Simulation summary

When Al2Ga2N2PAs (space group Amm2) (Amm2 order with 50% unlike pairs) is calculated with TPSS (remark: doubtful: it includes the strain energy of another functional's geometry), the total energy with respect to the Cm-ordered phase is 2.408 meV per atom.

When SrIr2In9 (space group P6/mmm) (-1.2% biaxial strain in the (11-20) plane) is calculated with LDA, the N(E) within ~0.4 eV of E_F is 0.324 states/eV per atom.

We ran LDA on Ga2O3 (space group Pbcn) (remark: doubtful: it includes the strain energy of another functional's geometry) and found that its E_form is -2.2 eV/atom. In the lab, Ga2O3 (β, monoclinic, C2/m) shows a formation enthalpy of -1089.1 kJ/mol.

We ran MACE-MPA-0 (machine-learned potential) on MnSn4 (space group Fmmm) and found that its volume per atom is 25 Å3/atom.

We ran BLYP on LaRu2Si (space group Cmcm) and found that its N(E) within ~0.2 eV of E_F is 0.631 states/eV per atom.

When Li3AgSc4Se8 (space group P-3m1) is calculated with HSE06, the theoretical direct band gap is 1.548 eV.

When Cu2PbGeS2Se2 (space group C2) is calculated with HSE06, the E_form is -0.4 eV/atom.

When Sc2FeAl4Sn2 (space group I4/mmm) is calculated with HSEsol, the volume per atom is 18 Å3/atom.

We ran PBEsol on Ti8Fe3Ag (space group P4/mmm) and found that its N(E) within ~0.4 eV of E_F is 0.984 states/eV per atom.

We ran MS-B86bl on InZrN2 (space group Imma) (remark: doubtful: it includes the strain energy of another functional's geometry) and found that its total energy with respect to the P4/mmm-ordered phase is 17.52 meV per atom.

When Ba2AgTl4Al3 (space group P-4m2) is calculated with BEEF-vdW, the volume per atom is 29 Å3/atom.

When Y4PtGa3 (space group Imm2) is calculated with r²SCAN+SOC, the N(E) within ~0.2 eV of E_F is 0.612 states/eV per atom.